compound & symmetry & system & functional & result \\
\hline
PtF2 & Immm & - & HSE06 & calculated band gap 0.00 eV \\
orthorhombic Zr$_{2}$Ga$_{7}$Ge & Imm2, orthorhombic & nonmagnetic calculation & PBE & bulk modulus K 85 GPa \\